Calculated properties

We ran HSEsol on a neutral Te-on-Se antisite (site 1 of 3) in Pt5S4Se3Te3 (P3m1) (45-atom cell) and found that its DOS within ~0.4 eV of E_F is 0.161 states/eV per atom.

When Al3Nb2Pt (No. 166) is calculated with vdW-DF3-opt2, the DOS within ~0.4 eV of E_F is 0.520 states/eV per atom.

When a neutral Sn vacancy (site 1 of 3) in Si3Sn (No. 156) (36-atom cell) is calculated with DFT (LDA), the DOS within ~0.4 eV of E_F is 0.204 states/eV per atom.

We ran r²SCAN+rVV10+SOC on S incorporated on the As sublattice in As2La2O2PdZn (No. 115) (1 in 8) and found that its DOS within ~0.4 eV of E_F is 0.297 states/eV per atom.

When Cl incorporated on the O sublattice (4-fold site) in CaCu2O3 (No. 59) (1 in 24) is calculated with r²SCAN+D3(BJ), the DOS within ~0.4 eV of E_F is 0.260 states/eV per atom.

We ran DFT-HSE06 on Zr incorporated on the Nb sublattice in Au2Nb (No. 139) (1 in 9) and found that its DOS within ~0.4 eV of E_F is 0.523 states/eV per atom.

We ran r²SCAN+SOC on the neutral C interstitial in Ru3Si2Ta (No. 123) (24-atom cell) and found that its DOS within ~0.4 eV of E_F is 0.336 states/eV per atom.

We ran MS0 on Fe incorporated on the Ru sublattice in RuSn2 (No. 140) (25% Fe) and found that its DOS within ~0.4 eV of E_F is 0.479 states/eV per atom, its spin polarization near the Fermi level is -5.62 %, its total magnetization of the cell is 2.751 Bohr magnetons and its largest atomic spin magnetic moment is 2.550 Bohr magnetons.

We ran HSE12 on MoZn4Zr (No. 216) (remark: doubtful: the average over energy may be far from the value at the Fermi level itself, and can even change the other way) and found that its DOS within ~0.4 eV of E_F is 0.334 states/eV per atom.

When Lu incorporated on the Er sublattice in C2ErNi (No. 38) (25% Lu) is calculated with MGGAC, the DOS within ~0.4 eV of E_F is 0.289 states/eV per atom, the spin polarization near the Fermi level is -11.03 %, the total magnetization of the cell is 9.191 Bohr magnetons and the largest atomic spin magnetic moment is 2.979 Bohr magnetons.

We ran TASK on Ba3O9ScTi2 (No. 164) and found that its DOS within ~0.4 eV of E_F is 0.444 states/eV per atom and its largest atomic spin magnetic moment is 0.160 Bohr magnetons.

We ran r²SCAN+D3(BJ) on Cl incorporated on the O sublattice (site 3 of 3) in O5Ru2 (No. 15) (1 in 20) and found that its DOS within ~0.4 eV of E_F is 0.618 states/eV per atom.

We ran DFT-PBEsol on a neutral Cu-on-In antisite (next to 6 Co) in CoCuIn2 (No. 191) (36-atom cell) and found that its DOS within ~0.4 eV of E_F is 0.684 states/eV per atom, its spin polarization near the Fermi level is -46.34 % and its largest atomic spin magnetic moment is 1.367 Bohr magnetons.

When Cr incorporated on the Fe sublattice (next to 3 Fe and 5 Si) in Fe2Si (diiron silicide) (No. 164) (1 in 24) is calculated with DFT-PBEsol (remark: doubtful), the DOS within ~0.4 eV of E_F is 0.701 states/eV per atom, the spin polarization near the Fermi level is 22.27 %, the total magnetization of the cell is 22 Bohr magnetons and the largest atomic spin magnetic moment is 2.552 Bohr magnetons.

We ran DFT-PBEsol on K incorporated on the Mo sublattice in AlB2-type molybdenum diboride (1 in 8) and found that its DOS within ~0.4 eV of E_F is 0.428 states/eV per atom.

We ran TM on NbRh3In2 (P4/mmm) and found that its DOS within ~0.4 eV of E_F is 0.548 states/eV per atom.